{"compound": "rhombohedral Mg4Pd3Cd", "space_group": "R-3m, #166", "method": "rMS-RPBEl", "density of states within about 0.2 eV of the Fermi level [states/eV per atom]": 0.357}
{"compound": "tetragonal VSiSe", "space_group": "P4/nmm, #129", "method": "HSE", "density of states within about 0.2 eV of the Fermi level [states/eV per atom]": 0.307}
{"compound": "trigonal CuAuNiSn2", "space_group": "P3m1, #156", "method": "r²SCAN", "density of states within about 0.2 eV of the Fermi level [states/eV per atom]": 0.316}
{"compound": "B2 lanthanum antimonide", "method": "r²SCAN", "density of states within about 0.2 eV of the Fermi level [states/eV per atom]": 0.505, "mean Fermi velocity [10⁵ m/s]": 3.563}
{"compound": "BaSrNi2Sn2", "space_group": "Cm", "system": "+1.5% biaxial strain in the (001) plane", "method": "MS0", "density of states within about 0.2 eV of the Fermi level [states/eV per atom]": 0.593}
{"compound": "TiCoNi2Ge2", "space_group": "P4mm", "method": "optB86b-vdW", "density of states within about 0.2 eV of the Fermi level [states/eV per atom]": 1.137, "spin polarisation near the Fermi level [%]": -26.32, "largest spin moment on one atom [μB]": 1.003}
{"compound": "trigonal Ga2AlBP3Sb", "space_group": "P3m1, #156", "method": "PBEsol+D3(BJ)", "density of states within about 0.2 eV of the Fermi level [states/eV per atom]": 0.141}
{"compound": "orthorhombic Ni2Cu7", "space_group": "Immm, #71", "method": "r2SCAN+rVV10", "density of states within about 0.2 eV of the Fermi level [states/eV per atom]": 0.630}
{"compound": "hexagonal tungsten carbide", "space_group": "P63/mmc, #194", "system": "on the lattice of WN", "method": "mBEEF", "density of states within about 0.2 eV of the Fermi level [states/eV per atom]": 0.266}
{"compound": "tetragonal Ba2Cu2BiSbF2", "space_group": "P4mm, #99", "method": "GGA-PBEsol", "density of states within about 0.2 eV of the Fermi level [states/eV per atom]": 0.347}
{"compound": "orthorhombic Mn3FeV2Al2", "space_group": "Fmmm, #69", "method": "AM05", "remark": "doubtful", "density of states within about 0.2 eV of the Fermi level [states/eV per atom]": 0.745, "spin polarisation near the Fermi level [%]": -78.45, "largest spin moment on one atom [μB]": 1.269}
{"compound": "tetragonal AuCu2Li", "space_group": "I-4m2, #119", "method": "vdW-DF3-opt1", "density of states within about 0.2 eV of the Fermi level [states/eV per atom]": 0.260, "mean Fermi velocity [10⁵ m/s]": 9.841}
{"compound": "orthorhombic NbW2Al6", "space_group": "C222, #21", "method": "OFR2", "density of states within about 0.2 eV of the Fermi level [states/eV per atom]": 0.761}
{"compound": "tetragonal Ba2InBi5", "space_group": "I4mm, #107", "system": "-2.4% uniaxial strain along [110]", "method": "HSE", "density of states within about 0.2 eV of the Fermi level [states/eV per atom]": 0.553, "energy relative to the unstrained cell [meV/atom]": 1.441, "uniaxial stress, positive in tension [GPa]": -0.517}
{"compound": "In2Te3", "space_group": "P3m1", "method": "rVV10", "density of states within about 0.2 eV of the Fermi level [states/eV per atom]": 0.428, "energy relative to the F-43m structure [meV/atom]": 160.1}
{"compound": "theta-TaN", "space_group": "P-6m2", "system": "-3.6% biaxial strain in the (10-10) plane", "method": "GGA-PBEsol", "density of states within about 0.2 eV of the Fermi level [states/eV per atom]": 0.053, "energy relative to the unstrained cell [meV/atom]": 77.24, "mean in-plane stress, positive in tension [GPa]": -34.21}
{"compound": "Cu2Sb-type manganese aluminum germanide", "space_group": "P4/nmm, #129", "system": "-0.5% uniaxial strain along [100]", "method": "optB88-vdW", "density of states within about 0.2 eV of the Fermi level [states/eV per atom]": 0.544, "spin polarisation near the Fermi level [%]": -52.50, "largest spin moment on one atom [μB]": 1.744, "measured": "unstrained MnAlGe (Cu2Sb type, P4/nmm): ordered moment = 1.7 μB (for Mn, M(I) site)"}
{"compound": "cubic MnNi2Li", "space_group": "Fm-3m, #225", "system": "on the lattice of MnPd2Li", "method": "PBEsol+SOC", "density of states within about 0.2 eV of the Fermi level [states/eV per atom]": 0.511, "largest spin moment on one atom [μB]": 3.543, "largest orbital moment on one atom, in size [μB]": 0.034}
{"compound": "HfVMoGa4", "space_group": "I-4m2", "method": "GGA-PBEsol", "density of states within about 0.2 eV of the Fermi level [states/eV per atom]": 0.539}
{"compound": "tetragonal Sc5CoGa4", "space_group": "P4/mmm, #123", "system": "-2% biaxial strain in the (001) plane", "method": "GGA-PBEsol", "density of states within about 0.2 eV of the Fermi level [states/eV per atom]": 0.467, "spin polarisation near the Fermi level [%]": -0.99, "largest spin moment on one atom [μB]": 0.743, "magnetocrystalline anisotropy (positive for an easy axis) [meV/atom]": -0.001, "magnetocrystalline anisotropy per volume (positive for an easy axis) [MJ/m³]": -0.008, "orbital moment of the most magnetic element [μB]": 0.034}
{"compound": "tetragonal VNi2Zn3", "space_group": "P4/mmm, #123", "system": "on the lattice of NbNi2Zn3", "method": "HISS", "density of states within about 0.2 eV of the Fermi level [states/eV per atom]": 0.384}
{"compound": "orthorhombic AuPd2Sn2", "space_group": "Pmma, #51", "method": "r²SCAN", "density of states within about 0.2 eV of the Fermi level [states/eV per atom]": 0.369}
{"compound": "trigonal BaEuIrZn6", "space_group": "P3m1, #156", "system": "on the lattice of BaCaIrZn6", "method": "BEEF-vdW", "density of states within about 0.2 eV of the Fermi level [states/eV per atom]": 0.578, "spin polarisation near the Fermi level [%]": 18.09, "largest spin moment on one atom [μB]": 6.578}
{"compound": "cubic uranium trialuminide", "space_group": "Pm-3m, #221", "system": "+1.5% uniaxial strain along [001]", "method": "DFT-LDA", "remark": "not the ground state", "density of states within about 0.2 eV of the Fermi level [states/eV per atom]": 1.590, "spin polarisation near the Fermi level [%]": 37.76, "largest spin moment on one atom [μB]": 1.652}
{"compound": "hexagonal Mo4AuGeC2", "space_group": "P-6m2, #187", "method": "HISS", "density of states within about 0.2 eV of the Fermi level [states/eV per atom]": 0.380}
{"compound": "tetragonal ZnOsPd6", "space_group": "P4/mmm, #123", "method": "r²SCAN", "density of states within about 0.2 eV of the Fermi level [states/eV per atom]": 0.896}
{"compound": "rhombohedral MgSn3S4", "space_group": "R-3m, #166", "system": "on the lattice of MgPb3S4", "method": "GGA-PBEsol", "density of states within about 0.2 eV of the Fermi level [states/eV per atom]": 0.033}
{"compound": "orthorhombic SrNiS2O", "space_group": "Cmcm, #63", "method": "r2SCAN+rVV10", "density of states within about 0.2 eV of the Fermi level [states/eV per atom]": 0.440}
{"compound": "tetragonal YGaSnSi", "space_group": "P4/mmm, #123", "method": "GGA-PBEsol", "density of states within about 0.2 eV of the Fermi level [states/eV per atom]": 0.408}
{"compound": "tetragonal Ag2TcFCl5", "space_group": "I4mm, #107", "system": "on the lattice of K2TcFCl5", "method": "r²SCAN", "density of states within about 0.2 eV of the Fermi level [states/eV per atom]": 0.953}
{"compound": "monoclinic Mo5Cu3Ni2", "space_group": "Cm, #8", "system": "at 10 GPa", "method": "GGA-PBEsol", "density of states within about 0.2 eV of the Fermi level [states/eV per atom]": 0.773}
{"compound": "rhombohedral Sn3Be2Se3Te2", "space_group": "R3m, #160", "system": "at 4 GPa", "method": "r²SCAN", "density of states within about 0.2 eV of the Fermi level [states/eV per atom]": 0.293}